Ge3Si2 [C2/c], In substituting for Ge (site 1 of 3), 1 in 18 | DFT-HSE06 (remark: doubtful: it includes the strain energy of another functional's geometry) | substitutional energy: 1.30 eV
tetragonal PdAuIn2 [P4/mmm], point defect Pt(Pd), 1 of 8 replaced | MACE-MPA-0 (machine-learned potential) | substitutional energy: 0.19 eV